[HISS] HfO2 in Pca21, vacancy of Hf, net spin 1 μB at charge -1 and 0 μB at charge -2 (remark: such values missed their lab check): classical (Franck-Condon) emission energy for radiative electron capture at charge -1 = 2.83 eV, vertical photoionization energy for electron emission from charge state -2 = 6.19 eV, E_em^vert (h⁺ capture, initial q = -2) = 0.78 eV, vertical photoionization energy for hole emission from charge state -1 = 4.13 eV